Simulation summary

Task: estimate the hybrid DFT (HSE06) result for CsAs4O6Cl (P6/mmm).
Answer: computed VBM–CBM gap 4.63 eV

Task: estimate the DFT-PBEsol result for SrSm₂S₂F₄ (C2/m, monoclinic) (remark: 4f levels left out).
Answer: computed VBM–CBM gap 1.91 eV

Task: estimate the hybrid DFT (HSE06) result for Na₂PbF₆ (sodium hexafluoroplumbate) (P-31m, trigonal).
Answer: computed VBM–CBM gap 5.69 eV

Task: estimate the r2SCAN+rVV10 result for CsCeO2F (P4/mmm).
Answer: computed VBM–CBM gap 2.18 eV

Task: estimate the DD-r2SCANH with spin-orbit coupling result for Rb2PdF6 (Fm-3m).
Answer: computed VBM–CBM gap 7.97 eV

Task: estimate the hybrid DFT (HSE06) result for ScOI (scandium oxyiodide) (C2/m, monoclinic).
Answer: computed VBM–CBM gap 3.09 eV

Q: What does DFT (r2SCAN) give for HgBe₁₄S₁₅ (I-4, tetragonal)?
A: The computed VBM–CBM gap is 3.58 eV.

Q: What does DFT-PBE give for La2Ru2Ag (I4/mmm)?
A: The computed VBM–CBM gap is 0.00 eV.